{"formula": "In0.5Ga0.5As(110) slab, initially bare, with Cl surface coverage of 8.2 atoms per square nanometre", "case": "lateral cell area of 1.46 nm²", "xc": "r²SCAN+rVV10", "remark": "a rebuilt layer, which a real surface needn't reach; from a provisional projection; the alloy is an ordered stand-in", "⟨ICOHP⟩ of intact In–As back bonds before modification (lifted surface In bearing 3 added Cl) [eV]": -4.68, "bond-averaged ICOHP after modification between a lifted surface In bound to 3 added Cl and the As neighbours to which it is still back-bonded [eV]": -4.73}